a-Ga-Zn-O (cation ratio Ga:Zn = 1:5), Ga atom (neighbours O at 1.84, 1.85 and 1.87 Å; H at 1.62 Å; nearest metal Zn at 2.95 Å; 1.62 Å from the defect) at an O vacancy holding two H (charge 0; as two H on metals; the missing O was bonded to 2 Ga and 1 Zn; nearest metals Ga at 1.8 Å, Zn at 2.0 Å, Ga at 2.8 Å, Zn at 3.2 Å and Zn at 3.3 Å) by r2SCAN (remark: not checked against measurements; a learned potential made the glass; includes a lasting rearrangement of the glass; with the core hole its sign may differ) => initial-state Ga 1s binding-energy shift (relative to its element's mean in the defect-free film) 0.58 eV, initial-state Ga 1s binding-energy shift (relative to the same atom without the defect) 0.41 eV
a-Ga-Zn-O (cation ratio Ga:Zn = 1:1), Ga atom (bonded to 4 O; 3.82 Å from the defect) at interstitial H (charge +1; as a hydroxyl; nearest metals Ga at 2.4 Å, Ga at 2.4 Å, Zn at 2.5 Å, Zn at 2.6 Å and Zn at 2.9 Å) by r2SCAN (remark: not checked against measurements; a learned potential made the glass; without the cell's charged background, about 0.2 eV higher per unit of positive charge; with the core hole its sign may differ) => initial-state Ga 1s binding-energy shift (relative to its element's mean in the defect-free film) 0.60 eV, initial-state Ga 1s binding-energy shift (relative to the same atom without the defect) 0.32 eV
amorphous In-Ga-Zn oxide (In:Ga:Zn = 2:1:3), Ga atom (bonded to 5 O; to 4 O without the defect; 3.69 Å from the defect) at interstitial H (charge -1; as a hydroxyl; nearest metals Zn at 2.3 Å, In at 2.5 Å, Zn at 2.6 Å, In at 2.8 Å and In at 2.8 Å) by r2SCAN (remark: not checked against measurements; a learned potential made the glass; it may ionize in a larger cell; metals trap two of the electrons, and in HSE06 such forms are almost never as stable as charge +1; without the cell's charged background, about 0.2 eV higher per unit of positive charge; with the core hole its sign may differ) => initial-state Ga 1s binding-energy shift (relative to its element's mean in the defect-free film) 0.11 eV, initial-state Ga 1s binding-energy shift (relative to the same atom without the defect) 0.07 eV
a-In-Ga-O (cation ratio In:Ga = 1:1), Ga atom (bonded to 4 O; 2.66 Å from the defect) at interstitial H (charge -1; as H on metal; nearest metals Ga at 1.6 Å, In at 2.0 Å, Ga at 2.7 Å, In at 2.7 Å and Ga at 3.3 Å) by r2SCAN (remark: not checked against measurements; a learned potential made the glass; usually not the lowest form at this charge; without the cell's charged background, about 0.2 eV higher per unit of positive charge; with the core hole its sign may differ) => initial-state Ga 1s binding-energy shift (relative to its element's mean in the defect-free film) -0.04 eV, initial-state Ga 1s binding-energy shift (relative to the same atom without the defect) -0.03 eV
a-Ga-Zn-O (cation ratio Ga:Zn = 2:1), Ga atom (with a share of the trapped electrons; neighbours O at 1.91, 1.92 and 1.94 Å; nearest metal Ga at 2.51 Å; 1.6 Å from the defect) at an O vacancy (charge 0; the missing O was bonded to 2 Ga and 1 Zn; nearest metals Ga at 1.5 Å, Ga at 1.6 Å, Zn at 3.3 Å, Ga at 3.3 Å and Ga at 3.5 Å) by r2SCAN (remark: not checked against measurements; a learned potential made the glass; with the core hole its sign may differ) => initial-state Ga 1s binding-energy shift (relative to its element's mean in the defect-free film) 0.05 eV, initial-state Ga 1s binding-energy shift (relative to the same atom without the defect) 0.00 eV
amorphous 1:3:2 indium-gallium-zinc oxide, Ga atom (bonded to 4 O; 3.40 Å from the defect) at an O vacancy with one H 3.9 Å away (charge -1; as H on metal; the missing O was bonded to 2 Ga and 1 Zn; the metals nearest to the vacant site are Zn at 1.2 Å, Ga at 1.8 Å, Ga at 2.2 Å, Zn at 3.1 Å and Zn at 3.6 Å) by r2SCAN (remark: not checked against measurements; a learned potential made the glass; metals trap two of the electrons, and in HSE06 such forms are almost never as stable as charge +1; includes a lasting rearrangement of the glass; without the cell's charged background, about 0.2 eV higher per unit of positive charge; with the core hole its sign may differ) => initial-state Ga 1s binding-energy shift (relative to its element's mean in the defect-free film) 0.20 eV, initial-state Ga 1s binding-energy shift (relative to the same atom without the defect) 0.45 eV
amorphous 1:4:1 indium-gallium-zinc oxide, Ga atom (bonded to 4 O; 2.39 Å from the defect) at interstitial H (charge +1; as a hydroxyl; nearest metals Ga at 2.3 Å, Ga at 2.4 Å, Zn at 2.5 Å, Zn at 2.6 Å and Ga at 3.1 Å) by r2SCAN (remark: not checked against measurements; a learned potential made the glass; without the cell's charged background, about 0.2 eV higher per unit of positive charge; with the core hole its sign may differ) => initial-state Ga 1s binding-energy shift (relative to its element's mean in the defect-free film) 0.29 eV, initial-state Ga 1s binding-energy shift (relative to the same atom without the defect) 0.28 eV
a-Ga-Zn-O (cation ratio Ga:Zn = 5:1), Ga atom (bonded to 5 O; 3.99 Å from the defect) at interstitial H (charge -1; as H on metal; nearest metals Ga at 1.7 Å, Zn at 1.7 Å, Ga at 3.0 Å, Ga at 3.1 Å and Ga at 3.2 Å) by r2SCAN (remark: not checked against measurements; a learned potential made the glass; usually not the lowest form at this charge; includes a lasting rearrangement of the glass; without the cell's charged background, about 0.2 eV higher per unit of positive charge; with the core hole its sign may differ) => initial-state Ga 1s binding-energy shift (relative to its element's mean in the defect-free film) 0.30 eV, initial-state Ga 1s binding-energy shift (relative to the same atom without the defect) 0.04 eV
Ga2O3 (amorphous), Ga atom (bonded to 4 O; 3.29 Å from the defect) at an O vacancy (charge 0; the missing O was bonded to 3 Ga; nearest metals Ga at 1.4 Å, Ga at 1.7 Å, Ga at 2.3 Å, Ga at 3.3 Å and Ga at 3.4 Å) by r2SCAN (remark: not checked against measurements; a learned potential made the glass; includes a lasting rearrangement of the glass; with the core hole its sign may differ) => initial-state Ga 1s binding-energy shift (relative to its element's mean in the defect-free film) -0.06 eV, initial-state Ga 1s binding-energy shift (relative to the same atom without the defect) 0.17 eV
a-In-Ga-O (cation ratio In:Ga = 1:2), Ga atom (bonded to 5 O; 3.65 Å from the defect) at interstitial H (charge +1; as a hydroxyl; nearest metals Ga at 2.4 Å, In at 2.8 Å, Ga at 2.8 Å, In at 3.0 Å and Ga at 3.1 Å) by r2SCAN (remark: not checked against measurements; a learned potential made the glass; without the cell's charged background, about 0.2 eV higher per unit of positive charge; with the core hole its sign may differ) => initial-state Ga 1s binding-energy shift (relative to its element's mean in the defect-free film) -0.43 eV, initial-state Ga 1s binding-energy shift (relative to the same atom without the defect) 0.02 eV
amorphous 2:3:1 indium-gallium-zinc oxide, Ga atom (bonded to 4 O; 3.48 Å from the defect) at an O vacancy (charge 0; the missing O was bonded to 1 In and 2 Ga; nearest metals Ga at 1.6 Å, Ga at 1.6 Å, In at 2.3 Å, Ga at 3.5 Å and Ga at 3.8 Å) by r2SCAN (remark: not checked against measurements; a learned potential made the glass; with the core hole its sign may differ) => initial-state Ga 1s binding-energy shift (relative to its element's mean in the defect-free film) 0.06 eV, initial-state Ga 1s binding-energy shift (relative to the same atom without the defect) -0.06 eV
a-In-Ga-O (cation ratio In:Ga = 1:5), Ga atom (bonded to 5 O; 3.09 Å from the defect) at interstitial H (charge -1; as a hydroxyl; nearest metals Ga at 2.3 Å, Ga at 2.5 Å, Ga at 2.6 Å, Ga at 2.7 Å and Ga at 2.9 Å) by r2SCAN (remark: not checked against measurements; a learned potential made the glass; metals trap two of the electrons, and in HSE06 such forms are almost never as stable as charge +1; includes a lasting rearrangement of the glass; without the cell's charged background, about 0.2 eV higher per unit of positive charge; with the core hole its sign may differ) => initial-state Ga 1s binding-energy shift (relative to its element's mean in the defect-free film) -0.50 eV, initial-state Ga 1s binding-energy shift (relative to the same atom without the defect) -0.18 eV
amorphous 4:1:1 indium-gallium-zinc oxide, Ga atom (with a share of the trapped electrons; neighbours O at 1.85, 1.87 and 1.90 Å; nearest metal In at 2.79 Å; 1.66 Å from the defect) at an O vacancy with one H 3.7 Å away (charge -1; as H on metal; the missing O was bonded to 4 In; the metals nearest to the vacant site are Ga at 1.7 Å, In at 1.7 Å, In at 1.8 Å, In at 3.2 Å and Zn at 3.6 Å) by r2SCAN (remark: not checked against measurements; a learned potential made the glass; it may ionize in a larger cell; metals trap two of the electrons, and in HSE06 such forms are almost never as stable as charge +1; without the cell's charged background, about 0.2 eV higher per unit of positive charge; with the core hole its sign may differ) => initial-state Ga 1s binding-energy shift (relative to its element's mean in the defect-free film) 0.08 eV, initial-state Ga 1s binding-energy shift (relative to the same atom without the defect) 0.39 eV
amorphous In-Ga-Zn oxide (In:Ga:Zn = 1:2:1), Ga atom (bonded to 4 O; 3.18 Å from the defect) at an O vacancy with two H 2.2 and 4.7 Å away (charge +2; as one H on metal and a hydroxyl; the missing O was bonded to 2 In, 1 Ga and 1 Zn; the metals nearest to the vacant site are Zn at 2.0 Å, Ga at 2.1 Å, In at 2.5 Å, In at 2.9 Å and Ga at 3.2 Å) by r2SCAN (remark: not checked against measurements; a learned potential made the glass; without the cell's charged background, about 0.2 eV higher per unit of positive charge; with the core hole its sign may differ) => initial-state Ga 1s binding-energy shift (relative to its element's mean in the defect-free film) 0.31 eV, initial-state Ga 1s binding-energy shift (relative to the same atom without the defect) 0.06 eV
amorphous 2:1:2 indium-gallium-zinc oxide, Ga atom (bonded to 4 O; 3.25 Å from the defect) at an O vacancy (charge +2; the missing O was bonded to 1 In and 3 Zn; nearest metals Zn at 1.9 Å, Zn at 2.4 Å, Zn at 2.4 Å, In at 2.6 Å and Zn at 3.1 Å) by r2SCAN (remark: not checked against measurements; a learned potential made the glass; without the cell's charged background, about 0.2 eV higher per unit of positive charge; with the core hole its sign may differ) => initial-state Ga 1s binding-energy shift (relative to its element's mean in the defect-free film) -0.40 eV, initial-state Ga 1s binding-energy shift (relative to the same atom without the defect) -0.20 eV
amorphous In-Ga-Zn oxide (In:Ga:Zn = 10:1:1), Ga atom (bonded to 4 O; 2.57 Å from the defect) at interstitial H (charge -1; as H on metal; nearest metals In at 1.9 Å, In at 2.1 Å, Ga at 2.3 Å, Ga at 2.6 Å and In at 2.8 Å) by r2SCAN (remark: not checked against measurements; a learned potential made the glass; usually not the lowest form at this charge; without the cell's charged background, about 0.2 eV higher per unit of positive charge; with the core hole its sign may differ) => initial-state Ga 1s binding-energy shift (relative to its element's mean in the defect-free film) -0.01 eV, initial-state Ga 1s binding-energy shift (relative to the same atom without the defect) 0.28 eV
amorphous 1:3:6 indium-gallium-zinc oxide, Ga atom (bonded to 4 O; 3.50 Å from the defect) at an O vacancy (charge +2; the missing O was bonded to 1 Ga and 3 Zn; nearest metals Zn at 2.0 Å, Zn at 2.1 Å, Zn at 2.1 Å, Ga at 2.5 Å and Zn at 3.2 Å) by r2SCAN (remark: not checked against measurements; a learned potential made the glass; without the cell's charged background, about 0.2 eV higher per unit of positive charge; with the core hole its sign may differ) => initial-state Ga 1s binding-energy shift (relative to its element's mean in the defect-free film) -0.01 eV, initial-state Ga 1s binding-energy shift (relative to the same atom without the defect) 0.03 eV
a-Ga-Zn-O (cation ratio Ga:Zn = 1:2), Ga atom (bonded to 4 O; 3.59 Å from the defect) at an O vacancy holding two H (charge 0; as two H on metals; the missing O was bonded to 4 Zn; nearest metals Zn at 1.6 Å, Zn at 1.8 Å, Zn at 2.3 Å, Zn at 2.6 Å and Zn at 3.4 Å) by r2SCAN (remark: not checked against measurements; a learned potential made the glass; with the core hole its sign may differ) => initial-state Ga 1s binding-energy shift (relative to its element's mean in the defect-free film) -0.06 eV, initial-state Ga 1s binding-energy shift (relative to the same atom without the defect) -0.07 eV
amorphous 1:1:2 indium-gallium-zinc oxide, Ga atom (with a share of the trapped electrons; neighbours O at 1.88, 1.89 and 1.90 Å; nearest metal In at 2.67 Å; 1.61 Å from the defect) at an O vacancy (charge 0; the missing O was bonded to 1 In, 1 Ga and 2 Zn; nearest metals Ga at 1.6 Å, In at 1.6 Å, Zn at 2.7 Å, Zn at 2.9 Å and Ga at 3.1 Å) by r2SCAN (remark: not checked against measurements; a learned potential made the glass; with the core hole its sign may differ) => initial-state Ga 1s binding-energy shift (relative to its element's mean in the defect-free film) 0.12 eV, initial-state Ga 1s binding-energy shift (relative to the same atom without the defect) 0.11 eV
amorphous 3:1:1 indium-gallium-zinc oxide, Ga atom (bonded to 5 O; 3.72 Å from the defect) at interstitial H (charge -1; as a hydroxyl; nearest metals Ga at 2.5 Å, In at 2.6 Å, In at 2.7 Å, Zn at 2.8 Å and In at 2.8 Å) by r2SCAN (remark: not checked against measurements; a learned potential made the glass; it may ionize in a larger cell; metals trap two of the electrons, and in HSE06 such forms are almost never as stable as charge +1; without the cell's charged background, about 0.2 eV higher per unit of positive charge; with the core hole its sign may differ) => initial-state Ga 1s binding-energy shift (relative to its element's mean in the defect-free film) -0.03 eV, initial-state Ga 1s binding-energy shift (relative to the same atom without the defect) 0.07 eV
amorphous InGaZnO4 of low density (4.75 g/cm³), Ga atom (bonded to 4 O; 2.99 Å from the defect) at an O vacancy (charge 0; the missing O was bonded to 2 In and 1 Ga; nearest metals In at 1.5 Å, Ga at 1.7 Å, Zn at 2.5 Å, In at 2.7 Å and Ga at 3.0 Å) by r2SCAN (remark: not checked against measurements; a learned potential made the glass; includes a lasting rearrangement of the glass; with the core hole its sign may differ) => initial-state Ga 1s binding-energy shift (relative to its element's mean in the defect-free film) 0.20 eV, initial-state Ga 1s binding-energy shift (relative to the same atom without the defect) -0.19 eV